Computed values

Compound  Space group  System  Theory  Result
ordered Mg0.75Hg0.25Te  Cmmm  -  DFT (PBEsol)  formation energy per atom -0.59 eV per atom
CsVOBrCl3  P1  +2% biaxial strain in the (100) plane  r2SCAN meta-GGA  min. optical phonon freq. at Γ (imag. as negative) 41.14 cm⁻¹